PBEsol (partly with r2SCAN force constants) + T-matrix and Boltzmann transport run on 4H-silicon carbide (P6₃mc), H interstitial (Hᵢ), 4H polytype, -1 charge state, defect concentration 1×10²⁰ cm⁻³, free-carrier scattering neglected, directionally averaged (remark: the same calculation in r2SCAN missed its lab check on dopants that give free carriers; the defect's scattering is probably a little low) finished: κL (300 K, massless defect, IFC perturbation only) = 274 W/m-K
PBEsol (partly with r2SCAN force constants) + T-matrix and Boltzmann transport run on ZnInGaO₄ (indium gallium zinc oxide) (R3m), Fe on the Zn site (FeZn), ordered structure, charge state +2, 4 unpaired electrons, phonon-carrier scattering neglected, defect concentration 1×10²⁰ cm⁻³, directionally averaged (remark: the same calculation in r2SCAN missed its lab check on dopants that give free carriers; the defect's scattering is probably a little low; leaves out scattering by the defect's spin or reorientation; the real, disordered material conducts heat much less well) finished: κ_lat at 300 K with boundary scattering (L = 20 nm) = 4.73 W/m-K, κ_lat at 300 K with boundary scattering (L = 100 nm) = 7.89 W/m-K, κ_lat at 300 K with boundary scattering (L = 1000 nm) = 13.1 W/m-K
r2SCAN + T-matrix and Boltzmann transport run on wurtzite aluminum nitride (P6₃mc), Na interstitial (Naᵢ), charge state +1, free-carrier scattering neglected, defect concentration 1 × 10²⁰ cm⁻³, directionally averaged (remark: this method missed its lab check on dopants that give free carriers; the defect's scattering is probably a little low) finished: κL (300 K, massless defect, IFC perturbation only) = 230 W/m-K
HSE06 (partly with r2SCAN force constants) + T-matrix and Boltzmann transport run on α-alumina, Hf on the Al site (HfAl), +1 charge state, excluding phonon scattering by free carriers, isotropic average (remark: the same calculation in r2SCAN missed its lab check on dopants that give free carriers; the defect's scattering is probably a little low; may not be converged in the phonon mesh) finished: lattice thermal conductivity at 300 K for a defect concentration of 1 × 10¹⁷ cm⁻³ = 37.3 W/m-K, lattice component of the thermal conductivity at 300 K with 1 × 10¹⁸ defects per cm³ = 36.9 W/m-K, lattice thermal conductivity (LTC) with 1 × 10^19 defects/cm^3 at T = 300 K = 34.4 W/m-K, κL at 300 K with 1 × 10²⁰ defects/cm³ = 25.4 W/m-K, 300 K lattice thermal conductivity at a defect density of 1E21 cm-3 = 10.8 W/m-K